## hcp sodium
r2SCAN results
density of states within about 0.4 eV of the Fermi level: 0.447 states/eV per atom

## PtMo₂Ti₃ [P4/mmm], external pressure of 4 GPa
HSE06 results
density of states within about 0.2 eV of the Fermi level: 0.801 states/eV per atom

## Ni₂VHfGe₄ [P4mm], in the HfTiNi₂Ge₄ lattice
r2SCAN results
remark: doubtful: the cells may be in different spin or electronic states, so their differences needn't come from the stated change
density of states within about 0.2 eV of the Fermi level: 0.529 states/eV per atom

## Ru₂Si [Fm-3m]
LDA results
formation energy: -0.09 eV/atom

## SnAg₂GeBr₆ [R3]
WC results
calculated smallest direct gap: 1.924 eV

## Pd₂CuCo₉ [Immm]
HSE06 results
remark: doubtful: the cell isn't fully relaxed
net magnetic moment: 1.57 μB/atom

## CuRh₂Sc [P4/mmm]
HSE06 results
volume: 14.4 Å³/atom

## lithium tetraselenophosphate (Li₃PSe₄) [Pmn2₁]
HSE06 results
remark: without LO-TO splitting
highest zone-center phonon frequency: 460 cm-1

## MgCd2SSe2 [P3m1]
M11 results
calculated smallest direct gap: 6.497 eV

## PdLaSi [I4₁md], +0.75% uniaxial deformation along [110]
OFR2 results
density of states within about 0.2 eV of the Fermi level: 0.608 states/eV per atom
energy relative to the unstrained cell: 0.277 meV/atom
uniaxial stress, positive in tension: 0.633 GPa

## AlInNi₂Pt₂Ti₂ [P-4m2], ε = +1% along [001], all other strain components zero
r2SCAN results
density of states within about 0.2 eV of the Fermi level: 0.770 states/eV per atom

## CuPt₂Ta [Pmmm]
r2SCAN results
lattice constant a: 2.805 Å
lattice constant b: 3.809 Å
lattice constant c: 5.562 Å
density: 17.73 g/cm³
mean distance to the nearest neighbour: 2.719 Å

## Zn₂HgMg₂Se₅ [I-4m2], external pressure of 2 GPa
r2SCAN results
lowest optical phonon at the zone centre (negative if imaginary): 22.63 cm⁻¹
mean electronic relative permittivity: 6.019
long-wavelength refractive index (mean over directions): 2.453

## Mg6HgO7 [I4/mmm]
SevenNet-0 (machine-learned potential) results
elastic constant C44: 69.78 GPa
Poisson's ratio (Hill average): 0.314
longitudinal speed of sound in a polycrystal: 6.792 km/s
transverse speed of sound in a polycrystal: 3.535 km/s
elastic Debye temperature: 534.1 K

## In₂Nb [P4/mmm]
r2SCAN results
resistivity times mean free path, ρλ (in the basal plane): 13.81 10⁻¹⁶ Ω m²
resistivity times mean free path, ρλ (along c): 96.21 10⁻¹⁶ Ω m²

## Al₄CuPd₂ [P4/mmm]
r2SCAN results
density of states within about 0.2 eV of the Fermi level: 0.270 states/eV per atom